Calculated properties

Crystal, Space group, System, Functional, Result
AlN (aluminum nitride), No. 186, "wurtzite, (0001)[2-1-10] shear, all other stress components relaxed", RPBE, true shear stress at a shear strain of 21% 17.3 GPa; true shear stress at a shear strain of 24.5% 18.1 GPa; true shear stress at a shear strain of 26.3% 18.2 GPa; true shear stress at a shear strain of 28% 18.1 GPa; true shear stress at a shear strain of 29.8% 17.8 GPa; true shear stress at a shear strain of 31.5% 17.1 GPa
GaAs, F-43m, "ordered alloy with Be on 1 of 8 Ga sites, neutral Ga7BeAs8 cell of symmetry F-43m, in shear on (111) along [11-2], other stresses relaxed", r2SCAN meta-GGA, true shear stress at a shear strain of 42% 6.70 GPa; true shear stress at a shear strain of 45.5% 6.61 GPa